Simulation summary

Within PBE, a neutral O vacancy (site 2 of 2) in BaSr2Ti3O9 (P-3m1) (30-atom cell) (remark: doubtful) is found to have a M$_{tot}$ per cell of 0.442 μB and a largest single-site spin moment (m$_{max}$) of 0.030 μB.

Within PBEsol, O substituting for N (site 3 of 5) in GaAlB3N5 (R3m) (5% O) is found to have a M$_{tot}$ per cell of 0.997 μB.

Phosphorus at the sulfur position (P$_\text{S}$) (site 1 of 6) in Cd$_5$HgS$_6$ (P3m1) (sublattice concentration 1/18) was studied in PBEsol (remark: doubtful), where its M$_{tot}$ per cell equals 0.152 μB and its largest single-site spin moment (m$_{max}$) equals 0.034 μB.

Within PBEsol, phosphorus at the oxygen position (P$_\text{O}$) in a sheet of tin dioxide (dopant: P, 4.17%) is found to have a M$_{tot}$ per cell of 1 μB and a largest single-site spin moment (m$_{max}$) of 0.296 μB.

Within PBEsol, tin at the aluminum position (Sn$_\text{Al}$) (site 1 of 2) in Hg$_3$Al$_2$S$_6$ (R3) (sublattice concentration 1/6) (remark: doubtful) is found to have a M$_{tot}$ per cell of 0.343 μB and a largest single-site spin moment (m$_{max}$) of 0.067 μB.

Lead at the indium position (Pb$_\text{In}$) (site 1 of 3) in ordered Sc$_{0.5}$In$_{0.5}$N (P3m1) (sublattice concentration 1/9) was studied in r²SCAN+rVV10 (remark: doubtful), where its M$_{tot}$ per cell equals 0.236 μB and its largest single-site spin moment (m$_{max}$) equals 0.042 μB.

Phosphorus at the carbon position (P$_\text{C}$) (next to 1 Si and 3 Ti) in TiSiC$_2$ (R3m) (sublattice concentration 1/14) was studied in HSEsol (remark: doubtful), where its M$_{tot}$ per cell equals 0.497 μB and its largest single-site spin moment (m$_{max}$) equals 0.068 μB.

A neutral germanium vacancy (V$_\text{Ge}$) (site 5 of 11) in Ge$_{11}$Si (P3m1) (cell size N$_{atoms}$ = 48) was studied in PBE (remark: doubtful), where its M$_{tot}$ per cell equals 0.222 μB and its largest single-site spin moment (m$_{max}$) equals 0.047 μB.

Within r²SCAN+D3(BJ), Bi substituting for Sn in Sn3SiGe5C9 (P31m) (1 in 6) (remark: doubtful: the moment doesn't fit the electron count, so bands are partly filled on this k-mesh) is found to have a M$_{tot}$ per cell of 0.840 μB and a largest single-site spin moment (m$_{max}$) of 0.143 μB.

V substituting for W in WMoO6 (Pm) (1 in 4) was studied in LDA+U (remark: doubtful), where its M$_{tot}$ per cell equals 0.332 μB and its largest single-site spin moment (m$_{max}$) equals 0.034 μB.

A neutral silicon vacancy (V$_\text{Si}$) (site 1 of 4) in ordered Sn$_{0.0625}$Ge$_{0.0625}$Si$_{0.875}$ (P-4m2) (cell size N$_{atoms}$ = 32) was studied in PBEsol (remark: doubtful: the moment doesn't fit the electron count, so bands are partly filled on this k-mesh), where its M$_{tot}$ per cell equals 0.578 μB and its largest single-site spin moment (m$_{max}$) equals 0.090 μB.

Within LDA, nitrogen at the oxygen position (N$_\text{O}$) (2-fold site) in BaSr$_2$MgGe$_2$O$_8$ (P-3m1) (sublattice concentration 1/16) is found to have a M$_{tot}$ per cell of 1 μB and a largest single-site spin moment (m$_{max}$) of 0.736 μB.

Within r2SCAN, a neutral oxygen vacancy (V$_\text{O}$) (site 3 of 3) in MnAlO$_3$ (P-1) (cell size N$_{atoms}$ = 30) is found to have a M$_{tot}$ per cell of 0.000 μB and a largest single-site spin moment (m$_{max}$) of 3.654 μB.

Within LDA, antimony at the tellurium position (Sb$_\text{Te}$) (site 1 of 2) in ordered AlTe$_{0.5}$Se$_{0.5}$ (P3m1) (sublattice concentration 1/8) (remark: doubtful) is found to have a M$_{tot}$ per cell of 0.002 μB and a largest single-site spin moment (m$_{max}$) of 0.000 μB.

A neutral arsenic interstitial (As$_\text{i}$) in GaAlPAs (P3m1) (cell size N$_{atoms}$ = 36) was studied in WC (remark: doubtful), where its M$_{tot}$ per cell equals 0.181 μB and its largest single-site spin moment (m$_{max}$) equals 0.029 μB.

Bismuth at the silicon position (Bi$_\text{Si}$) (site 1 of 2) in ordered Ge$_{0.25}$Si$_{0.75}$O$_2$ (Cmmm) (sublattice concentration 1/12) was studied in r2SCAN, where its M$_{tot}$ per cell equals 1 μB and its largest single-site spin moment (m$_{max}$) equals 0.215 μB.

Within LAK, fluorine at the oxygen position (F$_\text{O}$) in sodium molybdate (I4$_1$/amd) (sublattice concentration 1/16) is found to have a M$_{tot}$ per cell of 1 μB and a largest single-site spin moment (m$_{max}$) of 0.722 μB.

Within r²SCAN+rVV10, a neutral oxygen vacancy (Vac$_\text{O}$) (next to 1 Nb and 2 V) in NbVO$_5$ (Cm) (cell size N$_{atoms}$ = 28) is found to have a M$_{tot}$ per cell of 2 μB and a largest single-site spin moment (m$_{max}$) of 0.748 μB.

P substituting for S in KAuS (Cmcm) (1 in 8) was studied in PBE, where its M$_{tot}$ per cell equals 1 μB and its largest single-site spin moment (m$_{max}$) equals 0.693 μB.

Within r2SCAN, a neutral Lu vacancy (site 2 of 2) in Lu2TaNbO8 (P2) (24-atom cell) is found to have a M$_{tot}$ per cell of 3 μB and a largest single-site spin moment (m$_{max}$) of 0.497 μB.

Sn substituting for Ga (site 2 of 3) in Ga3Al5As8 (P3m1) (1 in 9) was studied in PBE (remark: doubtful), where its M$_{tot}$ per cell equals 0.354 μB and its largest single-site spin moment (m$_{max}$) equals 0.041 μB.

Within r2SCAN, a neutral boron vacancy (V$_\text{B}$) in strontium hexaboride (Pm-3m) (cell size N$_{atoms}$ = 56) (remark: doubtful: the moment doesn't fit the electron count, so bands are partly filled on this k-mesh) is found to have a M$_{tot}$ per cell of 1.294 μB and a largest single-site spin moment (m$_{max}$) of 0.276 μB.

Within PBEsol, nitrogen at the oxygen position (N$_\text{O}$) (site 1 of 3) in HfSi$_3$O$_8$ (C2/m) (dopant: N, 6.25%) is found to have a M$_{tot}$ per cell of 1 μB and a largest single-site spin moment (m$_{max}$) of 0.604 μB.

Within PBE, a neutral gallium vacancy (V$_\text{Ga}$) in ordered In$_{0.25}$Ga$_{0.75}$N (P6$_3$mc) (cell size N$_{atoms}$ = 32) is found to have a M$_{tot}$ per cell of 3 μB and a largest single-site spin moment (m$_{max}$) of 0.483 μB.